* TiRuCu4 (F-43m): r²SCAN density of states within about 0.2 eV of the Fermi level 0.979 states/eV per atom, Drude plasma energy (mean over directions) 2.479 eV, resistivity times mean free path, ρλ (mean over directions) 16.05 10⁻¹⁶ Ω m²
* MgTaPt2 (P4/mmm): GGA-PBEsol volume 15.6 Å³ per atom